Simulation summary

We ran PET-OMat-S (machine-learned potential) on thallium lithium indium chloride (Tl2LiInCl6) in P-3m1 and found that its atomic volume is 29 Å3/atom.